Computed values

formula & space group & theory & result \\
\hline
paramontroseite VO$_{2}$ & - & optB86b-vdW+SOC & density of states within about 0.4 eV of the Fermi level 0.531 states/eV per atom; largest spin moment on one atom 1.022 μB; largest orbital moment on one atom, in size 0.025 μB \\
LaPd2As2 & Fmmm & HISS+SOC & density of states within about 0.4 eV of the Fermi level 0.229 states/eV per atom \\
Nb$_{6}$CN$_{5}$ & R32 & HSE06 & density of states within about 0.4 eV of the Fermi level 0.278 states/eV per atom \\
sudovikovite (PtSe$_{2}$) & - & OFR2 & density of states within about 0.4 eV of the Fermi level 0.218 states/eV per atom \\